Simulation summary

At the r²SCAN+rVV10 level, a free-standing (210) film of 12 cation layers cut from antipolar orthorhombic (Pbca) Hf0.5Zr0.5O2 (indexed on a 10.0 × 5.2 × 5.1 Å cell, Hf and Zr in alternate planes, bare) (remark: not checked against measurements) shows a cation sublattice layer spacing L7–L8 (L1 at the face with the higher vacuum level E_vac) of 1.546 Å, a cation sublattice layer spacing L8–L9 (L1 at the face with the higher vacuum level E_vac) of 2.093 Å, a cation sublattice layer spacing L9–L10 (L1 at the face with the higher vacuum level E_vac) of 1.488 Å, a cation sublattice layer spacing L10–L11 (L1 at the face with the higher vacuum level E_vac) of 2.228 Å and a cation sublattice layer spacing L11–L12 (L1 at the face with the higher vacuum level E_vac) of 1.286 Å.

According to r²SCAN+rVV10, a substrate-free HfO2 film with a thickness of 8 cation layers, cut parallel to the (110) plane of the polar Pca21 crystal (polar along c, each face carrying 3 HCl per 36 Å² surface cell) (remark: not checked against measurements; some molecules are loosely bound and turn easily; sensitive to the arrangement of H) has a cation sublattice layer spacing L7–L8 (L1 at the face with the higher vacuum level E_vac) of 1.612 Å.

At the r²SCAN+rVV10 level, a substrate-free ZrO2 film with a thickness of 8 cation layers, cut parallel to the (011) plane of the polar Pca21 crystal (polar axis along c, under +1.5% biaxial strain, 1 OH⁻ adsorbed on the positive surface and 1 H⁺ on the negative surface per 39 Å² cell) (remark: not checked against measurements) shows a cation interlayer distance d_7,8, counted from the positive polar face of 1.569 Å.